Calculated properties

| formula | space group | system | theory | result |
|---|---|---|---|---|
| Bi3SbTe6 | R-3m | interstitial Ag | the study of a defect (r²SCAN+rVV10, against HSE06's band edges) | defect's formation energy in mid-gap, under the growth that favours it 0.40 eV; interstitial's formation energy in mid-gap, from its element 0.40 eV |
| orthorhombic Al₂HfO₅ | Cmcm, No. 63 | aluminum-site iron | the study of a defect (r²SCAN, against HSE06's band edges) | defect's formation energy in mid-gap, under the growth that favours it 0.22 eV |
| β-arsenic tritelluride | - | interstitial silver | the study of a defect (r²SCAN+rVV10, against HSE06's band edges) | defect's formation energy in mid-gap, under the growth that favours it 0.63 eV; interstitial's formation energy in mid-gap, from its element 0.50 eV |
| orthorhombic Au₂(SeO₃)₂(SeO₄) | Cmc2₁, No. 36 | selenium-site molybdenum | the study of a defect (r²SCAN+rVV10, against HSE06's band edges, with one trapped carrier's self-interaction removed) | defect's formation energy in mid-gap, under the growth that favours it 0.53 eV |
| Ag6SiO4(SO4) | I41/amd | Sb on Si's site | the study of a defect (r²SCAN, against HSE06's band edges) | defect's formation energy in mid-gap, under the growth that favours it 1.62 eV; defect's formation energy in mid-gap on its cheapest site, under the growth that favours it 1.62 eV |
| cubic Mg₃ZnTe₄ | P4̄3m, No. 215 | tellurium-site germanium | the study of a defect (r²SCAN+rVV10, against HSE06's band edges) | defect's formation energy in mid-gap, under the growth that favours it 2.54 eV |
| rhombohedral GaAlSbAs | R3m, No. 160 | interstitial chlorine | the study of a defect (r²SCAN, against HSE06's band edges) | defect's formation energy in mid-gap, under the growth that favours it 2.93 eV; interstitial's formation energy in mid-gap, from its element 0.83 eV |
| AgTaP2O6(P2O7) | P212121 | interstitial Zn | the study of a defect (r²SCAN, against HSE06's band edges, with one trapped carrier's self-interaction removed) | defect's formation energy in mid-gap, under the growth that favours it 1.96 eV; interstitial's formation energy in mid-gap, from its element -0.82 eV |
| La2Ti2O7 | P21 | interstitial Br | the study of a defect (r²SCAN, against HSE06's band edges) | defect's formation energy in mid-gap, under the growth that favours it 5.21 eV; interstitial's formation energy in mid-gap, from its element 4.13 eV |
| cubic Bi₁₂SnO₂₀ | I23, No. 197 | bismuth-site aluminum | the study of a defect (r²SCAN, against HSE06's band edges) | defect's formation energy in mid-gap, under the growth that favours it 1.51 eV; defect's formation energy in mid-gap on its cheapest site, under the growth that favours it 1.51 eV |
| tetragonal HZO | P4̄m2, No. 115 | hafnium-site calcium | the study of a defect (r²SCAN, against HSE06's band edges) | defect's formation energy in mid-gap, under the growth that favours it -0.38 eV |
| CaFe2O4-type calcium gallate | - | gallium-site cobalt | the study of a defect (r²SCAN, against HSE06's band edges) | defect's formation energy in mid-gap, under the growth that favours it 0.14 eV |
| Sb2Se2S | R-3m | Sb on Se's site | the study of a defect (r²SCAN+rVV10, against HSE06's band edges) | defect's formation energy in mid-gap, under the growth that favours it 0.38 eV |
| cinnabar (mercuric sulfide) | - | mercury-site silver | the study of a defect (r²SCAN+rVV10, against HSE06's band edges, with one trapped carrier's self-interaction removed) | defect's formation energy in mid-gap, under the growth that favours it 0.38 eV |
| tetragonal MgGa₂GeN₄ | I4̄2m, No. 121 | interstitial copper | the study of a defect (r²SCAN, against HSE06's band edges) | defect's formation energy in mid-gap, under the growth that favours it 3.61 eV; interstitial's formation energy in mid-gap, from its element 3.56 eV |
| wolframite-type GaTaO4 | P2/c | interstitial Sc | the study of a defect (r²SCAN, against HSE06's band edges) | defect's formation energy in mid-gap, under the growth that favours it 1.37 eV; interstitial's formation energy in mid-gap, from its element -3.40 eV |
| Ga4GeSb2Se | I-42m | interstitial Cu | the study of a defect (r²SCAN, against HSE06's band edges) | defect's formation energy in mid-gap, under the growth that favours it 1.45 eV; interstitial's formation energy in mid-gap, from its element 1.20 eV |
| orthorhombic Sr₂Al₆O₁₁ | Pnnm, No. 58 | interstitial lithium | the study of a defect (r²SCAN, against HSE06's band edges) | defect's formation energy in mid-gap, under the growth that favours it -0.54 eV; interstitial's formation energy in mid-gap, from its element -1.26 eV |
| triclinic Ge₄SeS₃ | P1̄, No. 2 | germanium-site magnesium | the study of a defect (r²SCAN+rVV10, against HSE06's band edges) | defect's formation energy in mid-gap, under the growth that favours it 0.94 eV |
| monoclinic Cu₂ZnGeTe₃S | Cm, No. 8 | interstitial magnesium | the study of a defect (r²SCAN+rVV10, against HSE06's band edges) | defect's formation energy in mid-gap, under the growth that favours it 2.30 eV; interstitial's formation energy in mid-gap, from its element -0.08 eV |
| orthorhombic Ge₄Se₉ | Pca2₁, No. 29 | germanium-site indium | the study of a defect (r²SCAN+rVV10, against HSE06's band edges) | defect's formation energy in mid-gap, under the growth that favours it 0.49 eV |
| tetragonal Cu₂HgSnS₄ | I4̄2m, No. 121 | interstitial iron | the study of a defect (r²SCAN, against HSE06's band edges) | defect's formation energy in mid-gap, under the growth that favours it 1.82 eV; interstitial's formation energy in mid-gap, from its element 0.97 eV |
| orthorhombic SrZn₂O₃ | Immm, No. 71 | interstitial nitrogen | the study of a defect (r²SCAN, against HSE06's band edges) | defect's formation energy in mid-gap, under the growth that favours it 4.61 eV; interstitial's formation energy in mid-gap, from its element 3.58 eV |
| La3YO6 | R-3 | Cr on Y's site | the study of a defect (r²SCAN, against HSE06's band edges) | defect's formation energy in mid-gap, under the growth that favours it 0.92 eV |
| BaSn3O4 | P-62c | interstitial Sc | the study of a defect (r²SCAN, against HSE06's band edges) | defect's formation energy in mid-gap, under the growth that favours it 4.68 eV; interstitial's formation energy in mid-gap, from its element -0.76 eV |
| tetragonal Ag₂CdSnTe₄ | I4̄2m, No. 121 | interstitial iron | the study of a defect (r²SCAN, against HSE06's band edges) | defect's formation energy in mid-gap, under the growth that favours it 1.49 eV; interstitial's formation energy in mid-gap, from its element 1.32 eV |
| GeSi7O16 | P3121 | interstitial F | the study of a defect (r²SCAN, against HSE06's band edges) | defect's formation energy in mid-gap, under the growth that favours it 1.44 eV; interstitial's formation energy in mid-gap, from its element -1.11 eV |
| tetragonal bismuth copper oxyselenide | P4/nmm, No. 129 | copper-site nickel | the study of a defect (r²SCAN, against HSE06's band edges) | defect's formation energy in mid-gap, under the growth that favours it 0.47 eV |
| monoclinic boron carbide | Cm, No. 8 | interstitial selenium | the study of a defect (r²SCAN, against HSE06's band edges) | defect's formation energy in mid-gap, under the growth that favours it 10.82 eV; interstitial's formation energy in mid-gap, from its element 10.49 eV |
| orthorhombic Ca₃AsN | - | nitrogen-site carbon | the study of a defect (r²SCAN+rVV10, against HSE06's band edges) | defect's formation energy in mid-gap, under the growth that favours it 1.66 eV |
| monoclinic Sm₂MgPdO₆ | P2₁/c, No. 14 | palladium-site cobalt | the study of a defect (r²SCAN, against HSE06's band edges) | defect's formation energy in mid-gap, under the growth that favours it 0.28 eV |
| diamond-cubic Ge | Fd-3m | Co on Ge's site | the study of a defect (r²SCAN, against HSE06's band edges) | defect's formation energy in mid-gap, under the growth that favours it 1.47 eV |